Simulation summary

Crystal & Space group & Case & Theory & Remark & Result & experiment \\
\hline
GaAlPSb & P3m1 & +2.25% shear strain between [0001] and [11-20] & PET-MAD-S 1.6 (machine-learned potential) & - & ΔE vs. the undeformed cell 1.039 meV/atom; τ 0.630 GPa & - \\
VCu & Pm-3m, cubic & on the lattice of VRu & HSE06 & - & elastic tensor component C$_{44}$ 85.14 GPa; Poisson's ratio from the Hill-averaged bulk and shear moduli 0.373 & - \\
ordered Ti$_{0.5}$Zr$_{0.5}$O$_{2}$ & C2/m, monoclinic & +3% uniaxial strain along [001] & r2SCAN & - & lattice constant a 12.63 angstrom; b-axis length 3.843 angstrom; lattice parameter c 7.021 angstrom; mass density 4.166 g/cm^3; ⟨d$_{NN}$⟩ 1.916 angstrom; shortest Ti–neighbor distance in the first coordination shell 1.837 angstrom & unstrained Ti0.5Zr0.5O2 (orthorhombic, Pbcn): density 5.15 g/cm³ (theoretical density from unit cell) \\
Ti$_{2}$FeIr$_{2}$CoAl$_{2}$ & P-4m2, tetragonal & - & MVS & doubtful & electronic DOS in a window of about ±0.2 eV centered on the Fermi energy 0.471 states/eV per atom; DOS spin polarization near E$_{F}$ -41.16 %; largest local spin magnetic moment μ$_{spin}$ 2.027 Bohr magnetons & - \\
PdFe$_{4}$Co$_{4}$Ni & P4mm, tetragonal & - & SevenNet-l3i5 (machine-learned potential) & - & atomic volume 12.0 Å3/atom & - \\
Eu2In6Cd & P-3m1 & - & r2SCAN & - & atomic volume 26.8 Å3/atom & - \\
C$_{6}$N$_{6}$O$_{3}$ & P2$_{1}$/c, monoclinic & at 4 GPa & HSE06+D3(BJ) & - & calculated smallest direct gap 4.977 eV & - \\
ordered Ga$_{0.75}$Al$_{0.25}$Se$_{0.5}$S$_{0.5}$ & P3m1, trigonal & +2.4% uniaxial strain along [1-100] & rev-vdW-DF2 & - & calculated band gap E$_{g}$ 1.12 eV & - \\
Zr$_{6}$CN$_{5}$ & C2/m, monoclinic & -2% uniaxial strain along [010] & PBEsol & - & atomic volume 11.9 Å3/atom & - \\
Ni$_{2}$AgCu$_{5}$ & Pmm2, orthorhombic & - & r2SCAN & - & electronic DOS in a window of about ±0.2 eV centered on the Fermi energy 0.483 states/eV per atom & - \\
TiCo$_{2}$Al$_{2}$ & R3m, rhombohedral & - & PBEsol+DMFT & - & largest long-lived d-shell local moment in the paramagnetic state 0.384 Bohr magnetons; max. instantaneous d moment 1.650 Bohr magnetons; quasiparticle mass enhancement 1/Z 1.580 & - \\
NbNi2Si & Fm-3m & - & PBEsol+SOC & - & electronic DOS in a window of about ±0.2 eV centered on the Fermi energy 0.520 states/eV per atom & - \\
TiTaFeIr & F-43m, cubic & - & LDA & - & electronic DOS in a window of about ±0.2 eV centered on the Fermi energy 0.870 states/eV per atom; avg. Fermi velocity v$_{F}$ 3.423 10⁵ m/s; DOS spin polarization near E$_{F}$ 32.37 %; largest local spin magnetic moment μ$_{spin}$ 1.379 Bohr magnetons & - \\
Cd$_{2}$HgS$_{2}$Te & Cm, monoclinic & at 1 GPa & Stillinger-Weber (force field) & - & atomic volume 27.1 Å3/atom & - \\
CTe2 & P42/mnm & at 1.5 GPa & PBEsol+D3(BJ) & - & atomic volume 26.1 Å3/atom & - \\
LaFe$_{2}$CoC & P4/mmm, tetragonal & - & PBEsol & - & elastic tensor component C$_{13}$ 121.0 GPa; elastic tensor component C$_{33}$ 292.6 GPa; elastic tensor component C$_{44}$ 59.47 GPa; largest local spin magnetic moment μ$_{spin}$ 0.775 Bohr magnetons; Poisson's ratio from the Hill-averaged bulk and shear moduli 0.328 & - \\
ordered Ta$_{0.5}$Nb$_{0.5}$P & P3m1, trigonal & - & PET-MAD-S 1.6 (machine-learned potential) & - & E$_{f}$ -0.19 eV atom⁻¹ & - \\
chalcopyrite AgInTe$_{2}$ & - & +1% biaxial strain in the (100) plane & r2SCAN & - & calculated smallest direct gap 0.525 eV & unstrained AgInTe2 (I-42d): smallest direct gap 1.12 eV (300 K, absorption) \\
ordered Mg$_{0.25}$Zn$_{0.75}$Se$_{0.5}$Te$_{0.5}$ & Cmm2, orthorhombic & - & PET-MAD-S 1.6 (machine-learned potential) & - & E$_{f}$ -0.84 eV atom⁻¹ & - \\
MnN & I4/mmm, tetragonal & -1% biaxial strain in the (001) plane & LDA & - & average in-plane stress (σ$_{xx}$ + σ$_{yy}$)/2 (tensile > 0) -5.683 GPa & - \\
Ir$_{2}$Ni & P-3m1, trigonal & +1.5% biaxial strain in the (11-20) plane & vdW-DF2 & - & electronic DOS in a window of about ±0.2 eV centered on the Fermi energy 1.350 states/eV per atom; avg. Fermi velocity v$_{F}$ 3.829 10⁵ m/s & - \\
ordered In$_{0.8}$Al$_{0.2}$N & Cm, monoclinic & - & PET-OMat-S+D3(BJ) (machine-learned potential) & without LO-TO splitting & highest phonon wavenumber at q = 0 (without LO–TO splitting) 661 cm-1 & - \\
Cd$_{4}$Cu$_{3}$ & I4/mmm, tetragonal & - & PBEsol & - & electronic DOS in a window of about ±0.2 eV centered on the Fermi energy 0.260 states/eV per atom & - \\
Ca$_{2}$Ag$_{2}$MnNi$_{7}$ & Pm, monoclinic & - & r2SCAN & - & E$_{f}$ -0.03 eV atom⁻¹ & - \\